First-principles data

- monoclinic Gd₄B₃C₄ [P2/m, #10]: r²SCAN ρ × λ (worst axis) 94.8 ×10⁻¹⁶ Ω m²
- orthorhombic Ba₂PdZrSe₅ [Cmc2₁, #36]: r2SCAN+rVV10 ρ × λ (worst axis) 481 ×10⁻¹⁶ Ω m²